Simulation summary

* amorphous InGaZnO4 cooled from the melt at 3 K/ps, O atom (bonded to 2 Ga and 1 Zn at 1.86 to 1.98 Å), defect-free, melt-quenched sample 4: HSE06 on r2SCAN geometries (remark: such values missed their lab check; a learned potential made the glass) C_Q(¹⁷O) 5.26 MHz